Simulation summary

When ScSbTe3 (space group Pnma) is calculated with HSE06, with r²SCAN's spin-orbit correction, the computed band gap energy Eg of the photodiode material is 0.93 eV.

When trigonal SrGe4O9 (space group P321) is calculated with HSE06, with r²SCAN's spin-orbit correction, the computed band gap energy Eg of the photodiode material is 5.22 eV.

We ran HSE06, with r²SCAN's spin-orbit correction on monoclinic KNbCl6 (potassium hexachloroniobate(V)) (space group C2/c) and found that its computed band gap energy Eg of the photodiode material is 3.22 eV.

We ran HSE06, with r²SCAN's spin-orbit correction on monoclinic Mg3SeS2 (space group Cc) and found that its computed band gap energy Eg of the photodiode material is 4.02 eV.

When BiScO4 (space group Cmmm) (wavelength: 580, thickness: 500, diameter: 5, bias: 0, gap: HSE06, bands: semilocal) is calculated with HSE06, with r²SCAN's spin-orbit correction, the computed band gap energy Eg of the photodiode material is 1.78 eV.

We ran HSE06, with r²SCAN's spin-orbit correction on orthorhombic Ag2GeO3 (silver metagermanate) (space group P212121) and found that its computed band gap energy Eg of the photodiode material is 1.48 eV.

We ran HSE06, with r²SCAN's spin-orbit correction on ilmenite-type TlSbO3 (space group R-3) and found that its computed band gap energy Eg of the photodiode material is 3.19 eV.

When rhombohedral Ba3Lu4O9 (space group R3) is calculated with HSE06, with r²SCAN's spin-orbit correction, the computed band gap energy Eg of the photodiode material is 4.82 eV.

When rhombohedral PbS2 (lead disulfide) (space group R-3m) is calculated with HSE06, with r²SCAN's spin-orbit correction, the computed band gap energy Eg of the photodiode material is 0.87 eV.

We ran HSE06, without spin-orbit coupling on grossite monocalcium dialuminate and found that its computed band gap energy Eg of the photodiode material is 5.83 eV.

We ran HSE06, with r²SCAN's spin-orbit correction on spinel magnesium thioindate and found that its computed band gap energy Eg of the photodiode material is 2.74 eV.

When tetragonal Ag2CdSnTe4 (space group I-4) (wavelength: 980, thickness: 1500, diameter: 30, bias: 3, gap: HSE06, bands: hse06) is calculated with HSE06, with r²SCAN's spin-orbit correction, the computed band gap energy Eg of the photodiode material is 0.62 eV.

When beta-tin(II) tetraborate is calculated with HSE06, with r²SCAN's spin-orbit correction, the computed band gap energy Eg of the photodiode material is 4.73 eV.

When AgZn2GaSe4 (space group I-42m) is calculated with HSE06, with r²SCAN's spin-orbit correction, the computed band gap energy Eg of the photodiode material is 1.76 eV.

We ran HSE06, with r²SCAN's spin-orbit correction on orthorhombic YInN2 (space group Pnma) (wavelength: 248, thickness: 2000, diameter: 80, bias: 5, gap: HSE06, bands: semilocal, permittivity: 12.3) (remark: with an input set by hand) and found that its computed band gap energy Eg of the photodiode material is 1.73 eV.

When triclinic Bi4O7 (space group P-1) is calculated with HSE06, with r²SCAN's spin-orbit correction, the computed band gap energy Eg of the photodiode material is 2.15 eV.

We ran HSE06, with r²SCAN's spin-orbit correction on Ba2YAg5Se6 (space group C2/m) and found that its computed band gap energy Eg of the photodiode material is 1.94 eV.

When orthorhombic MgZnO2 (space group Pmc21) is calculated with HSE06, without spin-orbit coupling, the computed band gap energy Eg of the photodiode material is 3.86 eV.

We ran HSE06, with r²SCAN's spin-orbit correction on monoclinic InAl2P3 (space group Cc) and found that its computed band gap energy Eg of the photodiode material is 2.29 eV.

When orthorhombic Ca3CdO4 (space group Imm2) is calculated with HSE06, with r²SCAN's spin-orbit correction, the computed band gap energy Eg of the photodiode material is 3.39 eV.

We ran HSE06, with r²SCAN's spin-orbit correction on trigonal BaSi4O9 (space group P321) and found that its computed band gap energy Eg of the photodiode material is 6.46 eV.

We ran HSE06, with r²SCAN's spin-orbit correction on KPd2O3 (space group R-3m) and found that its computed band gap energy Eg of the photodiode material is 1.72 eV.

When BaAgBiSe3 (space group P21/c) (wavelength: 355, thickness: 2000, diameter: 50, bias: 3, gap: HSE06, bands: semilocal) is calculated with HSE06, with r²SCAN's spin-orbit correction, the computed band gap energy Eg of the photodiode material is 1.54 eV.

When monoclinic lithium metastannate is calculated with HSE06, with r²SCAN's spin-orbit correction, the computed band gap energy Eg of the photodiode material is 5.10 eV.